Simulation summary

According to r²SCAN-D4//ωB97X-D3(BJ), the gas-phase dissociative ionization e⁻ + GeH3(SiMe3) → GeH2(SiMe3)⁺ + H + 2 e⁻ (remark: not checked against measurements) has a thermochemical threshold at 0 K of 10.37 eV.
According to harmonic transition-state theory on RPBE//rev-vdW-DF2, H₂* → 2 H* on CO-precovered Rh(111) (9.9 CO/nm²) (slab cell with a surface area of 1.01 nm²) has a lg(k_rev/s⁻¹) at 300 °C, site-normalised, unit coverages of 7.0 and a log10(reaction probability per collision from the gas) at 300 °C, site blocking by the layer ignored of -5.5.
At the r²SCAN with semicore states level, a Zn atom (bonded to 4 O at 1.91 to 2.03 Å) (the highest in coupling of 3 such) in amorphous InZnO_x (In/Zn = 1/1) (quenched, defect-free, sample ID 1) (remark: such values missed their lab check; a learned potential made the glass; the sign means little, as η is near 1) shows a zinc-67 quadrupolar coupling C_Q of 14.9 MHz.
According to optB86b-vdW on r²SCAN geometries, dissolved Pt in Ti5Si3 [P63/mcm] (rich limits set by the pure elements or spontaneous vacancies, ignoring other compounds) (remark: the same calculation in r2SCAN missed its lab check; a lower electronic state may exist; this route is in doubt) has a Ti-rich equilibrium activation enthalpy of diffusion via V_Ti, with its most stable site as the zero of energy of 7.03 eV and a Q (V_Ti mechanism, equilibrium, Si-rich, from the most stable site) of 3.80 eV.
At the RPBE//rev-vdW-DF2 level, the reaction Mo(C2H4)I3* → MoI3* + C2H4* on Mo(110) (remark: this method puts whole depositions too far uphill; a bond is so stretched that an adsorbate may be little more than its pieces) shows a ΔE_rxn (species adsorbed separately) of -0.40 eV.
At the r²SCAN+rVV10 level, polar orthorhombic (Pca21) HfO2 with Al on 6.25% of the cation sites and Ta on 6.25% of the cation sites ((001) film at -2% biaxial strain, one quasi-random Hf28Al2Ta2O64 cell) shows an average Born effective charge of Al of 3.42 e, an average Born effective charge of Hf of 5.20 e, an average Born effective charge of Ta of 6.11 e and an average Born effective charge of O of -2.57 e.
According to rev-vdW-DF2//r²SCAN+rVV10, the ligand transfer F* + GaCl3 → Cl* + GaFCl2, which hands Cl to a top Zr atom (originally bonded to 5 F and 3 O) on fluorinated monoclinic ZrO₂(-111) surface at a F coverage of 18.0 nm⁻² (1.33 nm² slab cell) (remark: not checked against measurements; other bonds change too; the starting site has a lower form; the surface is metastable, as it has a lower form) has an energy of the separated products relative to the separated reactants of 0.74 eV, an energy of reaction from the isolated reactants to the adsorbed products, without desorption of -0.23 eV and an energy of the desorbed gaseous product relative to its adsorbed state of 0.97 eV.
At the LAK + Boltzmann transport with a constant mean free path level, D022 HfGa₃ (structure optimized with r2SCAN) (remark: the same calculation in r2SCAN missed its lab check; the mean Hall coefficient's sign depends on the scattering that is assumed) shows an ordinary Hall effect (OHE) coefficient in a weak a-axis magnetic field at 295 K (negative for electrons) of 2.32 ×10⁻¹⁰ m³/C, an ordinary weak-field Hall coefficient at 295 K with the field along the c axis (negative for electron-like carriers) of 2.41 ×10⁻¹⁰ m³/C and an ordinary Hall coefficient R0 in the weak-field limit at 295 K, averaged over directions (negative for electron-like carriers) of 2.35 ×10⁻¹⁰ m³/C.
According to HSE06-D3//r²SCAN+rVV10, WCl₆ on hydroxylated anatase TiO₂(001) with 4.7 terminal OH per nm² (molecular adsorbate, areal density 0.78 nm⁻²) (remark: not checked against measurements; the real surface's reconstruction is left out) has an E_slab+ads − E_slab − E_ads,free of -0.82 eV.
At the r²SCAN+rVV10 level, tetragonal (P42/nmc) HfO2 with Al on 6.25% of the cation sites, compensating vacancies on 1.56% of the O sites and uncompensated vacancies on 1.56% of the O sites (stress-free, one quasi-random Hf30Al2O62 cell) (remark: the tetragonal cell is distorted, and is tetragonal only on average) shows a mass density ρ of 10.137 g/cm3.
At the LAK on r²SCAN geometries level, an O atom (bonded to 1 In, 1 Ga and 1 Zn; 3.98 Å from the defect) at interstitial H (charge +1; as a hydroxyl; nearest metals Zn at 2.4 Å, In at 2.5 Å, Zn at 2.6 Å, Ga at 3.3 Å and Ga at 3.7 Å) in underdense amorphous InGaZnO₄ of density 4.75 g/cm³ (remark: such values missed their lab check; a learned potential made the glass) shows a nuclear quadrupole coupling constant C_Q of ¹⁷O of 3.19 MHz.
According to ωB97M-V without VV10//ωB97X-D3(BJ), gaseous InH3(OH2) (name: aquatrihydridoindium) has a total dipole moment of 3.46 D.